## CrReO₃F₃ (P1)
r2SCAN+U results
largest local moment: 2.42 μ_B
μ_0M: 0.00 T
lowest energy among non-FM spin configurations, referenced to FM: -66.9 meV per magnetic atom

## trifluorochlorosilane (SiClF₃) (R3m)
DD-RSH-CAM results
calculated band gap E_g: 12.17 eV

## BiGeTe₃ (P2₁/c)
r2SCAN+D4 results
magnetization M: 0.00 μB/atom

## Cu2ZnAl2Se5 (C222)
DFT (r2SCAN) results
magnetization M: 0.00 μB/atom

## SrFeCuAs₂ (I-4m2)
DFT (r2SCAN) results
G: 30 GPa
Young's modulus E: 77 GPa

## NaAlSiS₄ (I-4)
hybrid DFT (HSE06) results
calculated band gap E_g: 4.92 eV

## Cs₂TlF₅ (P4/mmm)
hybrid DFT (HSE06) results
calculated smallest direct band-gap energy E_g,dir: 5.13 eV
calculated density: 4.62 g cm⁻³
energy above the lowest-energy combination of other phases: -5 meV/atom

## Ba₃Sn₂O₇ (I4/mmm)
DFT (r2SCAN) results
enthalpy of formation: -2.55 eV per atom

## La₃Al₂Ge₂ (Immm)
DFT (r2SCAN) results
average volume per atom: 26.2 Å3/atom

## FeGaO(PO4) (C2/m)
DFT (r2SCAN) results
calculated band gap E_g: 1.23 eV

## TlV₃O₈ (P2₁/m)
DFT (r2SCAN) results
enthalpy of formation: -2.34 eV per atom

## TiB₄ (Immm)
DFT-PBE results
G: 188.8 GPa
Young's modulus E: 442 GPa

## yttrium oxytelluride (Y₂O₂Te) (I4/mmm)
hybrid DFT (HSE06) results
calculated band gap E_g: 1.67 eV

## KTi₂ICl₄ (C2/m)
r2SCAN+U results
calculated density: 2.84 g cm⁻³
energy above the lowest-energy combination of other phases: 80 meV/atom

## Ni₂Mn₅O₁₂ (P-1)
DFT-PBE results
calculated density: 5.08 g cm⁻³

## K₂HfS₃ (P6₃/mcm)
r2SCAN+rVV10 results
magnetization M: 0.00 μB/atom

## aluminum orthovanadate (AlVO₄) (P2₁/c)
DFT (r2SCAN) results
calculated density: 2.40 g cm⁻³
energy above the lowest-energy combination of other phases: 35 meV/atom
cohesion energy: 6.09 eV per atom

## Ge₂S₃I₂ (P-3)
r2SCAN+D4 results
average volume per atom: 33.6 Å3/atom

## LuNiAl2 (Cmcm)
DFT-PBE results
incompressibility: 99 GPa

## SrRe2O8 (I4/m)
r2SCAN+rVV10 results
enthalpy of formation: -2.17 eV per atom

## K₂FeVS₄ (P4₂22)
DFT (r2SCAN) results
calculated density: 2.67 g cm⁻³
cohesion energy: 4.07 eV per atom

## MnFeO₄ (Cmmm)
DFT (r2SCAN) results
average volume per atom: 9.0 Å3/atom

## HgZr₂O₄F₂ (C2/m)
r2SCANh results
calculated band gap E_g: 4.84 eV

## K₂CuP (Cmcm)
DD-r2SCANH with spin-orbit coupling results
calculated band gap E_g: 2.32 eV